Computed values

LAK on r²SCAN geometries gives a Ga atom (bonded to 4 O; 3.51 Å from the defect) at interstitial H (charge -1; as H on metal; nearest metals Ga at 1.6 Å, Zn at 2.4 Å, Zn at 2.4 Å, Zn at 2.8 Å and In at 3.0 Å) in reduced-density amorphous InGaZnO<sub>4</sub> (ρ = 5.24 g cm⁻³) (remark: such values missed their lab check; a learned potential made the glass; usually not the lowest form at this charge) a quadrupole coupling C_Q of ⁷¹Ga of 23.2 MHz.